DFT results

reaction Ru(Cp)* → Ru(cyclo[CCHCHCHCH])* + H* on Ru(0001) precovered with 3.9 N per nm², simulation cell of 1.02 nm² in the surface plane by RPBE//rev-vdW-DF2 (remark: the layer rearranges into a higher form than its reference, and a lower one may exist; the search may have missed a lower arrangement of the layer) => activation barrier from the adsorbed reactant 1.48 eV, reverse activation barrier from the separately adsorbed products 0.44 eV
H-elimination step cyclo[C(CCH)CHCH(O)CHCHCH]* → cyclo[C(CC)CHCH(O)CHCHCH]* + H* on an Mo(111) slab by optB88-vdW//rev-vdW-DF2 (remark: the same calculation in rev-vdW-DF2 missed its lab check) => activation barrier from the adsorbed reactant 0.38 eV